First-principles data

| Formula | Case | Theory | Remark | Shortest bond length Al-N [Å] | Longest bond length Al-N [Å] | Bond length Al-O (to the adsorbate) [Å] |
|---|---|---|---|---|---|---|
| clean AlN(10-10) | surface Al atom (bonded to 3 N, and to O of the adsorbate; 0.1 Å below the adsorbate-free surface's top heavy atom) beside intact adsorbed iPrOH, coverage 1.08 per nm² | r²SCAN+rVV10 | at best metastable, as a reacted form is lower | 1.80 | 1.87 | 1.89 |